Computed values

According to r2SCAN, GaZnCa2 in Fm-3m, #225 has a lowest optical phonon at the zone centre (negative if imaginary) of 73.23 cm⁻¹.
At the PBEsol level, In2Pd in I4/mcm, #140 shows a volume of 20.0 Å³ per atom.
At the PET-OMat-S (machine-learned potential) level, Ni3YSi2 in Cmmm, #65 shows a shear modulus (Hill average) of 76.25 GPa, a Young's modulus (Hill average) of 195.7 GPa, a Poisson's ratio (Hill average) of 0.283, a longitudinal speed of sound in a polycrystal of 6.265 km/s, a transverse speed of sound in a polycrystal of 3.445 km/s and an elastic Debye temperature of 476.2 K.
At the GAM level, RbBe4As3 in P4/mmm shows a bulk modulus of 44 GPa.
At the r2SCAN level, SrNa2GeI6 in R3, #146 shows a lowest optical phonon at the zone centre (negative if imaginary) of 37.22 cm⁻¹, a mean electronic relative permittivity of 4.138, a long-wavelength refractive index (mean over directions) of 2.034 and a birefringence (extraordinary less ordinary index) of 0.019.
At the PBEsol+D3(BJ) level, Cd4SnS2Te3 in R3m, #160 shows a volume of 30.8 Å³ per atom.
At the LDA level, ZnTi3N in P6_3/mmc, #194 shows a density of states within about 0.2 eV of the Fermi level of 0.384 states/eV per atom.
At the HSE03 level, ordered Bi2S2.5Te0.5 in C2/m, #12 shows a computed band gap of 0.88 eV.
According to r2SCAN, ordered LiMg0.5Cd0.5Sb in P-4m2, #115 has a lattice constant a of 4.710 Å, a lattice constant c of 6.650 Å, a density of 4.436 g/cm³, a mean distance to the nearest neighbour of 2.877 Å and a mean distance from Sb to its 8 nearest neighbours of 2.883 Å.
According to r2SCAN, Tl2GaZr in I4/mmm, #139 has a volume of 21.9 Å³ per atom.
At the PBEsol level, GaPd5Se in P4/mmm, #123 shows a bulk modulus of 163 GPa.
At the SevenNet-0 (machine-learned potential) level, CaLu2AlO in P4/mmm shows an elastic constant C44 of 35.87 GPa, a Poisson's ratio (Hill average) of 0.288, a longitudinal speed of sound in a polycrystal of 4.479 km/s, a transverse speed of sound in a polycrystal of 2.445 km/s and an elastic Debye temperature of 298.8 K.